Compound  Space group  Method  Volume [Å³/atom]
Sr₂MnHgO₂Se₂  Cm, no. 8  HSEsol  21.8